Computed values

a-GeSe2, one Ne atom | transition-state theory on r2SCAN+rVV10 (remark: not checked against measurements; a learned potential made the glass; uncertain by an order of magnitude or more; a real film may be far more permeable; in some cells the top is approximate, as no saddle converged) | log10 of the permeability in mol/(m s Pa) (dilute gas, 25 °C, median over 5 cells): -19.3 | log10 of the permeability in mol/(m s Pa) (dilute gas, 200 °C, median over 5 cells): -17.2 | log10 of the permeability in mol/(m s Pa) (dilute gas, 400 °C, median over 5 cells): -16.1
a-CaMgSi2O6, one He atom, at one cell's bottleneck, in a ring of 3 Ca, 1 Mg, 2 Si and 6 O atoms, centred 1.56 Å from the nearest atom of the undisturbed glass, closest contact He to O 2.15 Å | transition-state theory on r2SCAN+rVV10 (remark: not checked against measurements; a learned potential made the glass; bonds of the glass change; uncertain by an order of magnitude or more; a real film may be far more permeable) | log10 of the permeability in mol/(m s Pa) (that cell's, dilute gas, 25 °C): -28.3 | log10 of the permeability in mol/(m s Pa) (that cell's, dilute gas, 200 °C): -22.7 | log10 of the permeability in mol/(m s Pa) (that cell's, dilute gas, 400 °C): -19.8 | log10 of the permeability in mol/(m s Pa) (that cell's, dilute gas, 900 °C): -16.9
amorphous SnO2, one H2O molecule | transition-state theory on r2SCAN+rVV10 (remark: not checked against measurements; a learned potential made the glass; for the intact gas, which may also react with the glass; may be too low, as a cell with no path isn't counted; uncertain by an order of magnitude or more; a real film may be far more permeable; in some cells the barrier is only a lower bound for its path) | log10 of the permeability in mol/(m s Pa) (dilute gas, 200 °C, median from one cell): -43.5 | log10 of the permeability in mol/(m s Pa) (dilute gas, 400 °C, median from one cell): -35.5